## Sc2IrNi3 (R-3m), neutral Ni vacancy, 24-atom cell
DFT-PBEsol results
N(E) within ~0.4 eV of EF: 0.905 states/eV per atom

## In4 Ir2 Y3 (P6̄), Au-for-Ir substitution (Au_{Ir}) (next to 3 In and 6 Y), 25% Au doping
DFT (LDA) results
N(E) within ~0.4 eV of EF: 0.531 states/eV per atom

## Ag4 Eu1 In8 (C2/m), Au-for-Ag substitution (Au_{Ag}), 1 out of 8
DFT-PBEsol results
N(E) within ~0.4 eV of EF: 0.574 states/eV per atom
spin polarization around the Fermi energy: 40.58 %
net magnetic moment of the simulation cell (spin only): 13.97 μB
largest single-site spin moment (m_max): 6.888 μB

## Hf2 Nb1 S10 Zr2 (P3̄m1), neutral S on the Hf site (S_{Hf}), 45-atom supercell
optB88-vdW results
N(E) within ~0.4 eV of EF: 0.192 states/eV per atom

## Al3 Mn1 Sc3 Si2 (P31m)
DFT (LDA) results
remark: not the ground state
N(E) within ~0.4 eV of EF: 0.571 states/eV per atom
spin polarization around the Fermi energy: -44.63 %
largest single-site spin moment (m_max): 1.437 μB

## Fe5Co5PtNi (Imm2), neutral Ni-on-Co antisite (site 3 of 5), 24-atom cell
DFT-PBEsol results
N(E) within ~0.4 eV of EF: 0.906 states/eV per atom
spin polarization around the Fermi energy: -58.42 %
net magnetic moment of the simulation cell (spin only): 45.43 μB
largest single-site spin moment (m_max): 2.912 μB

## Co1 Cu2 Ni1 (P6̄m2), Zn-for-Cu substitution (Zn_{Cu}) (next to 6 Cu and 6 Ni), 25% Zn doping
LDA+SOC results
N(E) within ~0.4 eV of EF: 0.990 states/eV per atom
net magnetic moment of the simulation cell (spin only): 2.922 μB
largest single-site spin moment (m_max): 1.495 μB
maximum absolute m_orb over all atomic sites: 0.068 μB

## BaAu6Si8 (R-3), neutral Ne interstitial, 30-atom cell
DFT-r2SCAN results
N(E) within ~0.4 eV of EF: 0.316 states/eV per atom

## In6NPSb4 (Pmm2), Ge substituting for Sb (site 1 of 2), 1 in 8
AM05 results
N(E) within ~0.4 eV of EF: 0.197 states/eV per atom

## Al1 Hf2 (I4/mcm)
rVV10 results
N(E) within ~0.4 eV of EF: 1.101 states/eV per atom

## L10 TiAl, Hg-for-Al substitution (Hg_{Al}), 1 out of 16
DFT-PBEsol results
N(E) within ~0.4 eV of EF: 0.886 states/eV per atom

## Ge1 Mn2 S4 (I4₁/amd), As-for-S substitution (As_{S}), 1 out of 16
optPBE-vdW results
N(E) within ~0.4 eV of EF: 0.629 states/eV per atom
spin polarization around the Fermi energy: -46.74 %
net magnetic moment of the simulation cell (spin only): 14.13 μB
largest single-site spin moment (m_max): 1.952 μB

## In3 Sn1 (P4/mmm), Ga-for-Sn substitution (Ga_{Sn}), 1 out of 8
DFT-r2SCAN results
remark: doubtful
N(E) within ~0.4 eV of EF: 0.440 states/eV per atom

## Sr2Mg4InGa3 (P-4m2)
r2SCAN-L results
N(E) within ~0.4 eV of EF: 0.527 states/eV per atom

## Mo1 N6 Ta5 (P31m), As-for-N substitution (As_{N}) (next to 5 Ta), 1 out of 18
DFT-HSE06 results
N(E) within ~0.4 eV of EF: 0.208 states/eV per atom

## Co1 Mo2 Ru1 Ta4 (R3̄m), neutral Ta vacancy defect (v_{Ta}) (next to 1 Co, 4 Mo and 3 Ru), 32-atom supercell
SOGGA results
N(E) within ~0.4 eV of EF: 0.658 states/eV per atom
spin polarization around the Fermi energy: 8.37 %
net magnetic moment of the simulation cell (spin only): 0.939 μB
largest single-site spin moment (m_max): 0.495 μB

## Mo1 Ta2 V3 (R3̄m), neutral Ta on the vanadium site (Ta_{V}), 24-atom supercell
DFT-PBEsol results
N(E) within ~0.4 eV of EF: 0.704 states/eV per atom

## hP16-WB3 (P63/mmc)
DFT-PBEsol results
N(E) within ~0.4 eV of EF: 0.090 states/eV per atom

## Co2 Ge2 U1 (I4/mmm), Cu-for-Co substitution (Cu_{Co}), 1 out of 10
DFT (LDA) results
N(E) within ~0.4 eV of EF: 1.825 states/eV per atom
spin polarization around the Fermi energy: 49.61 %
net magnetic moment of the simulation cell (spin only): 12.15 μB
largest single-site spin moment (m_max): 1.478 μB

## D022 TaPd₃ (I4/mmm), Mn-for-Pd substitution (Mn_{Pd}) (site 1 of 2), 1 out of 27
DFT-PBEsol results
N(E) within ~0.4 eV of EF: 0.422 states/eV per atom
spin polarization around the Fermi energy: -8.40 %
net magnetic moment of the simulation cell (spin only): 3.401 μB
largest single-site spin moment (m_max): 3.067 μB

## Ga6 Ni4 Y1 (P6̄m2)
r2SCAN+rVV10 results
N(E) within ~0.4 eV of EF: 0.364 states/eV per atom

## Ca3In4Ge2 (P31m)
DFT-PBEsol results
N(E) within ~0.4 eV of EF: 0.372 states/eV per atom

## HfPt3Se6Te2 (P3m1), neutral Pt vacancy (site 3 of 3), 36-atom cell
optPBE-vdW results
N(E) within ~0.4 eV of EF: 0.373 states/eV per atom

## Al2 C3 Hf2 Ti3 (R3m), neutral Hf vacancy defect (v_{Hf}) (6-fold site), 40-atom supercell
r2SCAN+SOC results
N(E) within ~0.4 eV of EF: 0.370 states/eV per atom

## Cu2 Rh1 (P3̄m1), Ag-for-Rh substitution (Ag_{Rh}), 1 out of 9
DFT (LDA) results
N(E) within ~0.4 eV of EF: 0.715 states/eV per atom

## NbMo11Al4 (Amm2), neutral Nb-on-Mo antisite (site 1 of 6), 32-atom cell
r2SCAN+SOC results
N(E) within ~0.4 eV of EF: 0.387 states/eV per atom

## C1 N5 Nb5 W1 (Cm), neutral N vacancy defect (v_{N}) (site 4 of 5), 36-atom supercell
DFT-PBEsol results
N(E) within ~0.4 eV of EF: 0.306 states/eV per atom

## Co1 Fe2 Pt3 (P4/mmm)
HSE12s results
N(E) within ~0.4 eV of EF: 0.343 states/eV per atom
spin polarization around the Fermi energy: -36.95 %
largest single-site spin moment (m_max): 3.542 μB

## As1 Cu1 Ge1 Se1 (R3m), neutral native Se interstitial (Seᵢ), 28-atom supercell
DFT (LDA) results
N(E) within ~0.4 eV of EF: 0.311 states/eV per atom

## Pd1 Pt2 Si4 (R3̄m), neutral N interstitial defect (Nᵢ), 28-atom supercell
DFT-HSE06 results
N(E) within ~0.4 eV of EF: 0.258 states/eV per atom

## Ta₃AlC₂ MAX phase, Si-for-C substitution (Si_{C}), 1 out of 16
DFT-r2SCAN results
N(E) within ~0.4 eV of EF: 0.200 states/eV per atom

## Ba4 Pd2 Pt1 (I4̄2d), neutral Pd on the Pt site (Pd_{Pt}), 28-atom supercell
DFT-r2SCAN results
N(E) within ~0.4 eV of EF: 0.547 states/eV per atom